Ge3SiC (space group Cm), boron-on-carbon substitution (next to 3 Ge and 1 Si), 1 in 6
functional: GGA-PBEsol
energy of substitution: -1.04 eV

Hg2Cd4Se3Te3 (space group P3m1), silver-on-mercury substitution (next to 1 Se and 3 Te), 1 in 6
functional: optB88-vdW
remark: doubtful: it includes the strain energy of another functional's geometry
energy of substitution: 0.80 eV

1T-HfTe2, aluminum-on-hafnium substitution, 1 in 9
functional: r2SCAN meta-GGA
remark: doubtful: it includes the strain energy of another functional's geometry
energy of substitution: 2.21 eV

Fe5B2Si (space group I4/mcm), cadmium-on-silicon substitution, 1 in 4
functional: MACE-MPA-0 (machine-learned potential)
energy of substitution: 3.85 eV

A15 PtNb3 (space group Pm-3n), beryllium-on-platinum substitution, 1 in 8
functional: GGA-PBEsol
energy of substitution: 1.56 eV

chalcopyrite SnZnP2, titanium-on-zinc substitution, 1 in 8
functional: r2SCAN meta-GGA
energy of substitution: 0.26 eV

PbSn3Te4 (lead tin telluride) (space group Cmmm), chlorine-on-tellurium substitution (next to 2 Pb and 4 Sn), 1 in 16
functional: rev-vdW-DF2
energy of substitution: -0.51 eV

2H-Ag, hafnium on a lattice site, 1 in 36
functional: r2SCAN meta-GGA
remark: doubtful
energy of substitution: 0.55 eV

LaAl3Si (lanthanum aluminum silicide) (space group I4mm), germanium-on-aluminum substitution (5-fold site), 1 in 15
functional: LAK
remark: doubtful: it includes the strain energy of another functional's geometry
energy of substitution: 0.07 eV

Al2Ga3As3Sb2 (space group C2), selenium-on-arsenic substitution (next to 4 Al), 1 in 9
functional: HSE06 hybrid DFT
remark: doubtful
energy of substitution: 0.69 eV

LaYGeSe (space group R3m), Si substituting for Ge, 1 in 7
functional: GGA-PBEsol
energy of substitution: 0.41 eV

CuAlTe2 (copper aluminum telluride) (space group I-42d), germanium-on-aluminum substitution, 1 in 8
functional: r2SCAN meta-GGA
energy of substitution: 1.80 eV

Sn3Si3CGe5 (space group Cm), P substituting for Ge (site 1 of 5), 1 in 15
functional: HSE06 hybrid DFT
energy of substitution: 0.06 eV

La2SiO5 (space group P21/c), Sr substituting for La (7-fold site), 1 in 8
functional: GGA-PBEsol
energy of substitution: 3.74 eV

Ca2Rh3Pt (space group R-3m), Ni substituting for Rh, 1 in 12
functional: PET-OMat-S (machine-learned potential)
energy of substitution: 0.16 eV

GaAlP2 (gallium aluminum phosphide) (space group C2/m), germanium-on-phosphorus substitution (next to 2 Al, 1 Ga and 1 P), 1 in 16
functional: PET-OMAD-S+D3(BJ) (machine-learned potential)
energy of substitution: 1.13 eV